Simulation summary

[r²SCAN] V6WRu (Amm2): mean Bader basin volume (V) = 11.4 Å³, mean Bader basin volume (W) = 19.8 Å³, mean Bader basin volume (Ru) = 19.8 Å³
[r²SCAN+rVV10] C₁₁H₁₀N₂O₃ (P2₁/m, #11): mean Bader basin volume (C) = 8.8 Å³, mean Bader basin volume (H) = 5.8 Å³, mean Bader basin volume (O) = 18.9 Å³, mean Bader basin volume (N) = 10.9 Å³
[r²SCAN] B2 YAu (Pm-3m): mean Bader basin volume (Y) = 15.6 Å³, mean Bader basin volume (Au) = 30.5 Å³
[r²SCAN+rVV10] Br₂INa₃ (Immm, #71): mean Bader basin volume (Na) = 9.8 Å³, mean Bader basin volume (I) = 51.8 Å³, mean Bader basin volume (Br) = 43.6 Å³
[r²SCAN] EuCrPoO6 (P-31c): mean Bader basin volume (Eu) = 16.3 Å³, mean Bader basin volume (Cr) = 7.1 Å³, mean Bader basin volume (Po) = 12.5 Å³, mean Bader basin volume (O) = 14.2 Å³
[r²SCAN+rVV10] PtBi2 (Pnnm): mean Bader basin volume (Pt) = 24.3 Å³, mean Bader basin volume (Bi) = 27.5 Å³
[r²SCAN] CuPrSn (P6₃/mmc, #194): mean Bader basin volume (Pr) = 22.2 Å³, mean Bader basin volume (Cu) = 19.2 Å³, mean Bader basin volume (Sn) = 31.1 Å³
[r²SCAN+rVV10] Ca(HSeO₄)₂·H₂O (P2₁/c, #14): mean Bader basin volume (Ca) = 11.6 Å³, mean Bader basin volume (H) = 1.6 Å³, mean Bader basin volume (Se) = 8.0 Å³, mean Bader basin volume (O) = 15.4 Å³